4H-SiC (P63mc), vacancy of C, 4H polytype, charge +1, spin 1/2, on the quasi-cubic site of C, about Cs symmetry, nucleus: C with 4 Si at 1.86 to 1.89 Å, 3.74 Å from the atom with the most spin, mean of 2 alike / HSE / ¹³C isotropic hyperfine parameter a_iso: 13.5 MHz / dipolar part of the ¹³C hyperfine interaction, (A∥ − A_iso)/2: 2.47 MHz / spin density integrated over the atom's Voronoi cell: 0.025 electrons / integrated s spin density inside the atomic PAW sphere: 0.002 electrons / site-projected net spin of p character (PAW sphere): 0.011 electrons